Computed values

Calculations on gaseous Mn(SiH3)(CO)4⁺ (doublet, rearranged, cation of: tetracarbonyl(silyl)manganese) with PBE0-D3(BJ)//ωB97X-D3(BJ) yield an electronic energy difference E(quartet) − E(doublet) of 0.50 eV.
With r2SCAN-D4//ωB97X-D3(BJ), we obtain for the ligand-exchange reaction (cod)Pt(CH3)2 + GeH4 → (cod)PtH(CH3) + GeH3CH3 in the gas phase (cod: 1,5-cyclooctadiene) (remark: not checked against measurements) a singlet TS enthalpy at 298 K with respect to the isolated reactants (step 1 of 2) of 58.2 kJ mol⁻¹.